First-principles data

Crystal, Symmetry, Case, Method, Remark, Result
Cu4Ni2SiGeO10, Cm, "+2.25% uniaxial strain along [001], other dimensions held", PET-OMat-S (machine-learned potential), -, total energy per atom referenced to zero strain 4.450 meV/atom; tension-positive uniaxial stress 5.176 GPa
triclinic TlC₄O₂F₂, P1̄, uniaxial strain ∥ [010]: -0.75%, PBEsol, -, total energy per atom referenced to zero strain 0.055 meV/atom; tension-positive uniaxial stress -0.087 GPa
rhombohedral CuIn₂Bi, R3m, "+2.4% biaxial strain in (0001), no Poisson relaxation", r2SCAN, doubtful, total energy per atom referenced to zero strain 9.739 meV/atom
Ti2Fe2Rh2GaAl, P-4m2, +6.75% shear strain between [100] and [001], r2SCAN, -, total energy per atom referenced to zero strain 24.40 meV/atom; shearing stress 8.866 GPa